Q: What does CCSD(T)//ωB97X-D3(BJ) give for the metathesis reaction SiH2Cl2 + SiH2I2 → SiHCl2I + SiH3I in the gas phase (remark: not checked against measurements)?
A: The Δ_rH(298 K) is 2.1 kJ/mol.

Task: estimate the a collision-limit estimate on r²SCAN-D4//PBE0-D3(BJ) result for the gas-phase reaction Ru(MeCp)(dmpd) → Ru(dmpd) + MeCp (dmpd: 2,4-dimethylpentadienyl) (remark: not checked against measurements).
Answer: log10 of the upper limit to the high-pressure-limit rate constant (s⁻¹) at 200 °C -33.4, log10 of the upper limit to the high-pressure-limit rate constant (s⁻¹) at 300 °C -23.8 and log10 of the upper limit to the high-pressure-limit rate constant (s⁻¹) at 400 °C -17.1

Q: What does r²SCAN on r²SCAN+rVV10 geometries give for a C atom (in C6H14NSi; bonded to 3 H and C; one of 4 alike) of reacted SiH3(NiPr2) (split into C6H14NSi (on Ru) and 3 × H (on Ru)) on clean Ru(0001) surface (areal coverage of 0.99 per square nanometer) (remark: other products may be lower; the hole is probably overscreened in this small cell; a charge-transfer final state, so the main line may lie higher)?
A: The Bader charge of C with the core hole (hole charge included) is -1.12 e and the increase in the adsorbate's Bader electron population with the core hole (an overestimate of the charge transfer) is 0.49.

Q: What does DFT (LDA) give for AbC AcB-stacked antiparallel bilayer ZrSe2 (site order bottom to top, uppercase = anion, symmetric double-gate doping, T_el = 300 K, fixed ions) (remark: not checked against measurements; rough if the carriers fill a light pocket)?
A: The Fermi level position with respect to the VBM for 3×10¹³ holes/cm² is -153 meV, the Fermi level position with respect to the VBM for 1×10¹³ holes/cm² is -62 meV, the Fermi level position with respect to the VBM for 0.3×10¹³ holes/cm² is 4 meV, the electron chemical potential referenced to the conduction band minimum (CBM) at n_2D = 0.3×10¹³ cm⁻² is -49 meV, the electron chemical potential referenced to the conduction band minimum (CBM) at n_2D = 1×10¹³ cm⁻² is -17 meV and the electron chemical potential referenced to the conduction band minimum (CBM) at n_2D = 3×10¹³ cm⁻² is 18 meV.

Task: estimate the DFT (PBEsol) result for a freestanding 0.56-nm-diameter nanowire oriented along the [111] direction of Co [Fm-3m] (14-atom repeat unit, axial transport at 300 K) (remark: not checked against measurements; a lower magnetic state may have been missed; very sensitive to the Fermi level).
Answer: ballistic conductance at E − E_F = -0.2 eV 2.22 G₀, ballistic conductance at E − E_F = -0.1 eV 1.03 G₀, ballistic conductance at E − E_F = +0.1 eV 3.32 G₀ and ballistic conductance at E − E_F = +0.2 eV 3.88 G₀

Task: estimate the RPBE result for the bcc Mo/C49 HfSi2 interface with Mo(110) ∥ HfSi2(001) as the contact planes (written bottom/top, 12:3 surface unit cells matched, mismatch strain up to 2.9%, each crystal twisted by 17° from the previous one (close-packed rows)) (remark: the same calculation in r2SCAN missed its lab check; an idealized interface).
Answer: interfacial work of adhesion, HfSi2 overlayer on Mo 3.11 J/m2

Task: estimate the B2GP-PLYP-D3(BJ)//ωB97X-D3(BJ) result for the gas-phase dissociative ionization e⁻ + MoO2ClI → MoO2Cl + I⁺ + 2 e⁻ (remark: not checked against measurements; includes a large, rough spin-orbit shift).
Answer: thermodynamic energy threshold E_thr at 0 K 13.42 eV

Task: estimate the DFT (r2SCAN) result for tetragonal (P42/nmc) ZrO2 doped with 6.25 at.% Ti (cation basis) (epitaxial constraint: polar phase (111), biaxial strain +2%, orientation of lowest energy for this phase, 1 SQS, Zr30Ti2O64) (remark: not checked against measurements; the tetragonal cell is distorted, and is tetragonal only on average).
Answer: average ion-clamped dielectric constant ε_∞ 5.08

Task: estimate the hybrid DFT (HSE06) result for a fluorine–nitrogen defect pair (F_C–N_C) in 4H-SiC [P6_3mc] (4H polytype, charge +1, spin 1/2, on the hexagonal site of C and the quasi-cubic site of C, about C1 symmetry, nucleus: C with 4 Si at 1.86 to 1.90 Å, 1.86 Å from the atom with the most spin) (remark: this charge is never the stable one).
Answer: smallest-magnitude principal component of the carbon-13 HFC tensor 27.7 MHz, intermediate-magnitude principal value of the ¹³C hyperfine tensor 29.0 MHz, ¹³C hyperfine tensor eigenvalue with the largest absolute value 41.3 MHz and core polarisation term of the ¹³C isotropic HFCC -3.18 MHz

Task: estimate the DFT (r2SCAN) result for Ca3Cu2Al7 [R-3m].
Answer: a (hexagonal axes) 5.556 angstrom and c (hexagonal axes) 25.660 angstrom

Q: What does PBEsol on HSE06 geometries give for a tin–fluorine defect pair (Sn_Si–F_i) in α-quartz SiO2 (charge 0, spin 1/2, about C1 symmetry, nucleus: Sn with 4 O at 1.90 to 2.07 Å and 1 F at 2.02 Å, part of the defect, 2.07 Å from the atom with the most spin) (remark: HSE06, which gave the structure, may spread the hole too far)?
A: The Voronoi spin population of the atom is -0.008 electrons.

Q: What does r²SCAN ΔSCF give for an In atom (neighbours O at 2.02, 2.11, 2.11 and 2.19 Å; nearest metal Ga at 3.07 Å; 2.5 Å from the defect) at an O vacancy (charge +2; the missing O was bonded to 3 In; nearest metals In at 2.3 Å, In at 2.5 Å, In at 2.6 Å, In at 2.6 Å and Ga at 3.5 Å) in amorphous InGaO_x (In/Ga = 3/1) (remark: not checked against measurements; a learned potential made the glass; without the cell's charged background, about 0.2 eV higher per unit of positive charge)?
A: The In 3d BE shift vs. mean In BE of the defect-free film is 0.30 eV.

Task: estimate the ωB97X-D3(BJ) result for gaseous SiPhCl2⁺ (singlet, cation of: dichloro(phenyl)silicon).
Answer: zero point energy (ZPE) 2.629 eV

Task: estimate the LAK + Boltzmann transport with a constant mean free path result for LuNiGa2 [Cmcm] (r2SCAN-relaxed structure, a < c < b) (remark: the same calculation in r2SCAN missed its lab check).
Answer: apparent carrier concentration from the magnitude of the mean Hall coefficient at 295 K 1.69 ×10²² cm⁻³ and ratio of Hall mobility to mean free path (in nm) at 295 K 2.25 cm² V⁻¹ s⁻¹

Task: estimate the DFT (r2SCAN) result for an arsenic–nitrogen defect pair (As_Ge–N_O) in argutite (GeO2) (charge 0, atom: As with 1 N at 1.78 Å and 5 O at 1.85 to 1.90 Å, part of the defect).
Answer: ground-state Bader charge of As 2.68 e

Q: What does PBEsol ΔSCF on HSE06 geometries give for an added O atom (bonded to 2 Si at 1.63 Å with an angle of 135°; 1.9 Å into the amorphous SiO2 from the interface) at an N dangling bond (backed by two Si) with O in place of the N (charge 0; 1.9 Å into the amorphous SiO2 from the interface) in a stack of nitrided SiO2 on Si(001) (remark: atoms' shifts narrowly missed their lab check; one small model of the interface)?
A: The O 1s core-level shift with respect to the mean binding energy in the interior of a-SiO2 without the defect is -0.29 eV, the initial-state component of the O 1s binding-energy shift, referenced to the average peak position inside the pristine a-SiO2 is 0.00 eV and the ΔBE(O 1s), final-state component, w.r.t. avg. BE inside defect-free a-SiO2 is -0.29 eV.

Task: estimate the a collision-limit estimate on PBE0-D3(BJ) result for the gas-phase reaction [MoOF4]2 → 2 MoOF4 (remark: not checked against measurements; at the collision or kT/h limit).
Answer: log10 of the upper limit to the high-pressure-limit rate constant (s⁻¹) at 200 °C 13.0, log10 of the upper limit to the high-pressure-limit rate constant (s⁻¹) at 300 °C 13.1 and log10 of the upper limit to the high-pressure-limit rate constant (s⁻¹) at 400 °C 13.1

Task: estimate the PBE0-D3(BJ)//ωB97X-D3(BJ) result for gaseous TiCp(NMe2)3 (name: (cyclopentadienyl)tris(dimethylamido)titanium) (remark: not checked against measurements).
Answer: VIE 6.74 eV, ionization energy (adiabatic) 6.38 eV, adiabatic electron affinity E_ea 0.61 eV and VDE (anion) 0.97 eV

Q: What does CCSD(T)//ωB97X-D3(BJ) give for the reaction CF2I(g) + e⁻ → CF2⁺(g) + I⁻(g) + e⁻ (remark: not checked against measurements)?
A: The thermodynamic energy threshold E_thr at 0 K is 9.14 eV.

Q: What does DFT (PBEsol) give for graphene-supported Fe_5 cluster (putative global minimum, unreacted with the surface) (remark: the same calculation in r2SCAN+rVV10 missed its lab check)?
A: The energy per atom to break the cluster up completely into isolated adatoms on the surface is 1.67 eV, the reaction energy for cluster(N) → cluster(N−1) + isolated adatom, all adsorbed is 2.06 eV, the formation energy per metal atom (reference: bulk metal) is 2.54 eV, the E_bind per atom, free-atom reference (positive = stable) is 3.12 eV and the energy required to break up into separate 3- and 2-atom clusters on the surface is 3.41 eV.

Q: What does r²SCAN+rVV10 give for the ligand transfer F* + SiCl4 → Cl* + SiFCl3, which hands Cl to a top La atom (originally bonded to 9 F; already with 1 Cl in place of as many F) on LaF3(0001) (1.33 nm² cell) (remark: not checked against measurements; other bonds change too)?
A: The ΔE_r from isolated reactants to desorbed products is -0.60 eV, the reaction energy from the separated reactants to the adsorbed products, before desorption is -1.26 eV and the energy change on desorption of the gaseous product is 0.65 eV.

Q: What does ωB97M-V//ωB97X-D3(BJ) give for gaseous SnMe3F (name: fluorotrimethyltin) (remark: not checked against measurements; the ion is at best metastable; a dipole-bound anion wouldn't show in this basis)?
A: The adiabatic electron affinity E_ea is -0.21 eV.

Task: estimate the DFT (r2SCAN) result for an In atom (bonded to 6 O; 3.01 Å from the defect) at an O vacancy holding two H (charge +2; as one H on metal and a hydroxyl; the missing O was bonded to 4 In and 1 Zn; nearest metals Zn at 2.0 Å, In at 2.3 Å, In at 2.6 Å, In at 2.7 Å and In at 2.8 Å) in amorphous InZnO_x (In/Zn = 5/1) (remark: such values missed their lab check, which had only other elements; a learned potential made the glass).
Answer: indium-115 quadrupolar coupling C_Q 188 MHz and electric-field-gradient (EFG) asymmetry η 0.56

Q: What does r²SCAN-D4//ωB97X-D3(BJ) give for the gas-phase dissociation Ru(C6H6)(chd) → Ru(C6H6) + chd (chd: 1,3-cyclohexadiene) (remark: not checked against measurements)?
A: The bond dissociation energy (BDE) at 0 K is 3.68 eV.

Q: What does unimolecular rate theory on r²SCAN-D4//PBE0-D3(BJ) give for gaseous iPr-dad (10 Pa in 100 Pa of N2, iPr-dad: 1,4-diisopropyl-1,4-diazabutadiene) (remark: the same calculation in ωB97M-V missed its lab check on main-group rates; faster routes may be missing)?
A: The common logarithm of the upper bound to the total one-step unimolecular thermal decomposition rate in s⁻¹ at 100 °C is -14.9, the common logarithm of the upper bound to the total one-step unimolecular thermal decomposition rate in s⁻¹ at 200 °C is -7.6, the common logarithm of the upper bound to the total one-step unimolecular thermal decomposition rate in s⁻¹ at 300 °C is -2.8, the common logarithm of the upper bound to the total one-step unimolecular thermal decomposition rate in s⁻¹ at 400 °C is 0.6 and the temperature for an upper-limit total one-step unimolecular decomposition rate of 0.01 s⁻¹ is 320 °C.

Q: What does HSE06-D3(BJ)//r²SCAN+rVV10 give for the reaction O-[C6H11]* + Hf(NMe2)4 → O-Hf(NMe2)3* + [C6H11]NMe2 (Hf(NMe2)4 = tetrakis(dimethylamido)hafnium) at a full inhibitor layer of 3-hexyne (bound by hexyne + H* → C6H11*; 2.5 per nm²), less one molecule per cell, on a-HfO2 slab with 6.7 surface OH per nm² (in-plane cell area 1.19 nm²) (remark: not checked against measurements; one patch of a glass that a learned potential made; the separated products may be too high)?
A: The overall energy change of reaction from isolated reactants to isolated products is -1.07 eV.

Q: What does PBEsol + Boltzmann transport with a constant mean free path give for fluorite-type PtAl2 (DFT-r2SCAN optimised crystal structure) (remark: not checked against measurements)?
A: The orbital MR (B ⊥ I, Bλ = 100 T nm, three-axis average) is 0.36 %, the orbital MR (B ⊥ I, Bλ = 1000 T nm, three-axis average) is 14 %, the orbital LMR at B × MFP = 100 T nm (mean of three axes) is 0.33 % and the orbital LMR at B × MFP = 1000 T nm (mean of three axes) is 9.6 %.

Q: What does DFT (r2SCAN) give for near-interfacial V_O in an amorphous HfO2/InGa3Zn2O8 bilayer, both layers amorphous (5.5 Å into the amorphous HfO2 from interface 2, total charge +1, reaction: H in the O vacancy → the vacancy + H on a nearby anion) (remark: one path at one site in one model; only H's modes are counted, with one too many at the saddle; not checked against measurements)?
A: The ZPE correction to the forward barrier (H) is -0.049 eV, the zero-point correction to the forward migration or reaction barrier for ²H is -0.035 eV, the ΔZPE of the reverse barrier with hydrogen is -0.126 eV, the change in reverse barrier height due to zero-point energy, D case is -0.089 eV, the reaction-energy shift from zero-point motion for ¹H is 0.077 eV and the reaction ZPE change, products minus reactants, with D is 0.054 eV.

Task: estimate the binary-encounter-Bethe (BEB) theory on Hartree-Fock orbitals with an ωB97M-V threshold result for gaseous CF3SH (name: trifluoromethanethiol) (remark: not checked against measurements).
Answer: electron energy at the peak of the ionisation cross section 99 eV

Task: estimate the DD-PBE0 on HSE06 geometries result for interstitial fluorine (F_i) in InGaZnO4 [P2/m] (Ga and Zn ordered in rows, charge +2, spin 3/2, about Cs symmetry, nucleus: O with 2 Ga at 1.82 to 2.10 Å and 2 Zn at 2.14 to 2.17 Å, 2.32 Å from the atom with the most spin).
Answer: ¹⁷O A_iso -11.5 MHz, ¹⁷O anisotropic HFCC A_aniso (A∥ = A_iso + 2A_aniso) -17.8 MHz, quadrupolar coupling constant χ of oxygen-17 -4.30 MHz and Voronoi spin population of the atom 0.322 electrons

Task: estimate the rev-vdW-DF2 result for adsorbed cyclo-C(CHCH)CCCHCHCH on the (321) surface of molybdenum (remark: this method missed its lab check).
Answer: formation energy with CH4(g) and H2(g) as reference states 5.87 eV

Q: What does PBE0-D3(BJ) give for gaseous Nb(NMe2)5?
A: The dipole moment is 0.57 D, the ε_HOMO is -5.45 eV, the calculated HOMO-LUMO separation is 4.81 eV, the zero point energy is 1075.5 kJ/mol, the standard molar entropy at 298 K is 668 J/(mol K) and the harmonic frequency of the strongest IR band is 2967 cm^-1.